Simulation summary

formula  case  method  remark  ΔG at 25 °C [kJ mol⁻¹]
aqueous-phase reaction between H2O2 and GeF3(OSiH3) forming GeF3(OOH) and SiH3(OH)  1 molar in pure water, molecules treated as undissociated, explicit solvent omitted  LC-ωPBE-D3(BJ)/SMD//B3LYP-D4  checked against only a few measurements  33.2